cubic cobalt aluminide (Pm-3m), tensile axis ∥ [221], all other σij = 0
functional: r2SCAN meta-GGA
remark: run without spin, though a magnetic state lies lower at the highest stress; past the first instability in r2SCAN
shortest Co–Al bond length at peak stress among bonds present in the unstrained crystal: 2.4 Å
maximum Co–Al bond length at peak stress (bonds as defined in the unstrained crystal): 3.04 Å
shortest Co–Co bond length at peak stress among bonds present in the unstrained crystal: 2.84 Å
longest Co–Co bond length at peak stress (bonds as defined in the unstrained crystal): 3.09 Å
shortest Al–Al bond length at peak stress among bonds present in the unstrained crystal: 2.84 Å
longest Al–Al bond length at peak stress (bonds as defined in the unstrained crystal): 3.09 Å